We ran HISS on InAl₂C (space group P6₃/mmc, #194) and found that its average DOS within approximately ±0.2 eV of the Fermi level is 0.111 states/eV per atom.

We ran LDA+SOC on a 2D sheet of CdI2-type HfSe₂ (2 layers) and found that its calculated band gap Eg is 0.24 eV. As measured, bulk HfSe2 (P-3m1) has a band gap of 1.13 eV.

When the (11-20) surface of BaYPt2P2 (space group P-3m1) (10.3 Å film) is calculated with v2-sregTM, the average DOS within approximately ±0.2 eV of the Fermi level is 0.489 states/eV per atom.

We ran AM05 on substitutional S on the Br site in LiBrF₄ (space group I4̄, #82) (25% S) and found that its net spin magnetisation per cell is 1 Bohr magnetons and its maximum spin magnetic moment on a single atom is 0.419 Bohr magnetons.

When Hf3Zr3Ga2O2 (space group Cm) is calculated with r²SCAN, the ΔHf is -1.44 eV per atom.

When substitutional Au on the Ni site in 2H-BaNiO₃ (1 in 6) is calculated with PBEsol+U, the net spin magnetisation per cell is 1 Bohr magnetons and the maximum spin magnetic moment on a single atom is 0.785 Bohr magnetons.

We ran r²SCAN on a neutral In-on-Ni antisite (site 4 of 4) in Ni₉In₂Sb (space group P4/mmm, #123) (48-atom cell, from the pure elements) and found that its energy of formation is 0.94 eV.

We ran r²SCAN on substitutional B on the C site (next to 3 Ni and 6 Ti) in TiNiC (space group P6̄2m, #189) (1 in 9) and found that its a-axis length is 5.646 angstrom, its c is 3.177 angstrom, its average nearest-neighbor distance at the 9-coordinate dopant site is 2.283 angstrom and its atomic volume change ΔΩ/Ω0 is 0.870 %.

When Pb₄SnSe₅ (space group R3̄m, #166) is calculated with r2SCAN+rVV10, the calculated largest energy gap near the Fermi level is 0.309 eV and the calculated energy gap between occupied and unoccupied states is 0.309 eV.

When a neutral vacancy on the Ba sublattice (site 2 of 2) in Ba₃Ti₂PbO₉ (space group P3̄m1, #164) (30-atom cell) is calculated with PBEsol (remark: doubtful: the cell isn't fully relaxed), the net spin magnetisation per cell is 0.486 Bohr magnetons and the maximum spin magnetic moment on a single atom is 0.071 Bohr magnetons.

When a neutral Ti-on-Bi antisite in Ti₄GeC₂Bi (space group P6̄m2, #187) (32-atom cell) is calculated with LDA (VWN), the average DOS within approximately ±0.4 eV of the Fermi level is 0.636 states/eV per atom.

We ran DD-r2SCANH on Sr₂P₂O₇ (space group C2/m, #12) and found that its calculated band gap Eg is 8.84 eV.

We ran r²SCAN on Hf₂TiSnZn₂N₂ (space group Amm2, #38) and found that its density ρ is 9.469 g cm⁻³, its nearest-neighbor distance averaged over all atoms is 2.254 angstrom, its a-axis length is 4.291 angstrom, its b-axis lattice constant is 3.196 angstrom, its c is 17.45 angstrom and its average nearest-neighbor distance around Ti (CN = 4) is 2.161 angstrom.

When substitutional Se on the Te site (site 3 of 4) in CdHg₅S₂Te₄ (space group P3m1, #156) (1 in 12) is calculated with LDA (remark: doubtful: it includes the strain energy of another functional's geometry), the substitution energy E_sub is -0.38 eV.

When a neutral Ir vacancy in L12 ScIr3 (space group Pm-3m) (32-atom cell, Sc-rich) is calculated with HSE06 (remark: doubtful: it includes the strain energy of another functional's geometry), the energy of formation is 1.49 eV.

We ran HSE06 on a neutral vacancy on the As sublattice (site 6 of 7) in InGa₆As₇ (space group R3m, #160) (42-atom cell, from the pure elements) (remark: doubtful: it includes the strain energy of another functional's geometry) and found that its energy of formation is 3.66 eV.

When substitutional O on the N site in K₃N (space group P6₃/mcm, #193) (1 in 6) is calculated with r²SCAN, the a-axis length is 7.749 angstrom, the c is 7.212 angstrom, the average nearest-neighbor distance at the 6-coordinate dopant site is 2.611 angstrom and the atomic volume change ΔΩ/Ω0 is 0.343 %.

We ran PBEsol on substitutional Mn on the Fe site (site 2 of 2) in Fe₃Pt₄Cu (space group P4/mmm, #123) (16.7% Mn) and found that its average DOS within approximately ±0.4 eV of the Fermi level is 0.849 states/eV per atom, its near-EF spin polarization is -11.88 %, its net spin magnetisation per cell is 19.47 Bohr magnetons and its maximum spin magnetic moment on a single atom is 3.130 Bohr magnetons.

We ran PET-OMat-S (machine-learned potential) on substitutional Zr on the Pa site in PaO₂ (space group Fm3̄m, #225) (1 in 8) and found that its substitution energy E_sub is 1.16 eV.

When a (001)-oriented surface of Sr₄CaO₅ (space group I4/m, #87) (7.6 Å film) is calculated with r²SCAN, the calculated lowest direct bandgap is 2.933 eV.

We ran LDA on a neutral Ge-on-V antisite in VCoGe (space group F-43m) (24-atom cell) and found that its net spin magnetisation per cell is 0.905 Bohr magnetons and its maximum spin magnetic moment on a single atom is 0.067 Bohr magnetons.

We ran TM on substitutional As on the Ge site (site 2 of 2) in GeNO₂ (space group Pm, #6) (1 in 8) and found that its net spin magnetisation per cell is 1 Bohr magnetons and its maximum spin magnetic moment on a single atom is 0.207 Bohr magnetons.

When a neutral vacancy on the O sublattice (next to 4 Sc) in CaMgSc₄O₈ (space group R3m, #160) (28-atom cell) is calculated with r2SCANh, the calculated largest energy gap near the Fermi level is 3.029 eV and the calculated energy gap between occupied and unoccupied states is 2.246 eV.

When substitutional Nb on the Zr site in ZrZn₃ (space group P6₃/mmc, #194) (1 in 6) is calculated with LDA, the average DOS within approximately ±0.4 eV of the Fermi level is 0.406 states/eV per atom.